compound & space group & method & ε_elec from r2SCAN & experiment \\
\hline
RaI2 & No. 225 & DFT (r2SCAN) & 3.46 & - \\
SrGeF4 & No. 129 & DFT (r2SCAN) & 2.82 & - \\
RbKTe & P4/nmm & DFT (r2SCAN) & 3.57 & - \\
cubic CdSe & No. 216 & DFT (r2SCAN) & 6.53 & CdSe (wurtzite, P63mc): electronic permittivity 6.1 (averaged) \\